## rhombohedral Y$_2$MnCo$_3$ [R-3m, no. 166], double counting: fixed, bands: r2scan, kelvin: 600, wavelength: 5000
r2SCAN+DMFT at 600 K with a fixed double counting, paramagnetic, from the conductivity under 0.5 eV results
DMFT plasma frequency from the optical conductivity below 0.5 eV: 4.18 eV

## trigonal Fe$_3$GaAsTe$_3$ [P-3m1, no. 164], double counting: fixed, bands: r2scan, kelvin: 600, wavelength: 5000
r2SCAN+DMFT at 600 K with no U on the anions and a fixed double counting, paramagnetic, from the conductivity under 0.5 eV results
DMFT plasma frequency from the optical conductivity below 0.5 eV: 2.46 eV

## Ti2O3 [C2/c], double counting: following, bands: r2scan, kelvin: 600, wavelength: 633
r2SCAN+DMFT at 600 K with no U on the anions, paramagnetic, from the conductivity under 0.5 eV results
remark: as a metal, which may be false
DMFT plasma frequency from the optical conductivity below 0.5 eV: 2.69 eV

## MnFeSi2 [P21]
r2SCAN+DMFT at 600 K with a fixed double counting, paramagnetic, from the conductivity under 0.5 eV results
DMFT plasma frequency from the optical conductivity below 0.5 eV: 2.71 eV